crystal, symmetry, functional, result
SiH, "P-3m1, #164", GW (G0W0@r²SCAN), computed E_g (direct) 3.45 eV; quasiparticle weight at the valence band maximum 0.77; CBM quasiparticle weight Z 0.79
TiNiZn, Cmcm, DFT (r2SCAN), Ti 3d electron count per atom (filled states) 3.1; Ti 3d-band center vs. E_F (occupied states) -1.97 eV; Ni 3d electron count per atom (filled states) 8.8; Ni 3d-band center vs. E_F (occupied states) -2.42 eV; Zn 3d electron count per atom (filled states) 9.9; Zn 3d-band center vs. E_F (occupied states) -7.43 eV
TiNb2Pt, Ama2, DFT (r2SCAN), intensity reflection coefficient at 450 nm 63 %; intensity reflection coefficient at 550 nm 67 %; intensity reflection coefficient at 633 nm 67 %; intensity reflection coefficient at 650 nm 67 %
KCuScCl6, "C2, #5", r²SCAN+rVV10 shifted to the HSE06 gap, principal index of refraction at λ = 589 nm with vibration direction 41° from c 1.69; refractive index n at 46° from [100] (λ = 589 nm) 1.80; refractive index for 589 nm light polarised parallel to the b-axis 1.83
Ti2CrCoIr2Ga2, "P-4m2, #115", DFT (r2SCAN), real part of the relative permittivity at 633 nm 18; imaginary relative permittivity (2nk) at 633 nm 19
Ba4Rh, "Cmce, #64", r²SCAN+rVV10, Ba 5p electron count per atom (filled states) 6.0; Ba 5p-band center vs. E_F (occupied states) -14.14 eV; Rh 4d electron count per atom (filled states) 9.1; Rh 4d-band center vs. E_F (occupied states) -1.80 eV
Ce2PmHoN4, P2/m, DFT (r2SCAN), net moment μ_net not counting the 4f electrons of Pm and Ho 0.00 μB per formula unit
BaCuScTeS2, "Cmcm, #63", r²SCAN+rVV10, ΔH_f -1.65 eV per atom
ZnAl2Te2Se2, "C2, #5", r²SCAN+rVV10, shear modulus G 24.5 GPa; tensile modulus 61.5 GPa; Poisson ratio 0.25; calculated density 4.65 g/cm^3; bulk modulus (K) 41.5 GPa; A^U 0.92
La2Au3Ga5, Ibam, DFT (r2SCAN), Fermi-level density of states 0.41 per eV per atom
GdPd2In, Fm-3m, DFT (r2SCAN), unscreened free-electron (Drude) plasma energy 5.43 eV; energy of the lowest plasmon mode 12.18 eV; quasi-static Q_LSPR (−ε_1/ε_2) at 633 nm 1.1; solar absorptivity of the opaque material 34 %; fraction of daylight transmitted by a 10-nm-thick film 60 %; absorptive part ε_2 of the interband dielectric function averaged from 800 to 2500 nm 32
Mn2UPuO8, "Cmmm, #65", r²SCAN+U, Mn-projected spin moment magnitude from a calculation with spin-orbit coupling 3.71 μB; U-projected spin moment magnitude from a calculation with spin-orbit coupling 0.19 μB; Pu-projected spin moment magnitude from a calculation with spin-orbit coupling 2.74 μB; total spin moment M_spin with spin–orbit coupling (SOC) 11.85 μB per formula unit
CaYSc2S4, "P2/m, #10", DFT (r2SCAN), bulk elastic modulus 92 GPa
Mn3Cr3Te2O16, "P1, #1", r²SCAN+U, DOS effective mass m_d* of the conduction band 2.1 m_e; CB effective density of states at 300 K 7.5e+19 cm⁻³; gap to the next-higher conduction band in the same spin channel 0.26 eV; energy distance to the bottom of the conduction band of opposite spin 1.23 eV; hole effective mass 1.9 m_e; valence-band density-of-states effective mass 2.0 m_e
Fe2CoPt4Cu, "P4mm, #99", DFT (r2SCAN), logarithmic volume derivative of the magnetic moment 0.36; bulk modulus (K) 219 GPa
CaAl2O4, P21/c, DFT (r2SCAN), electron effective mass 0.44 m_e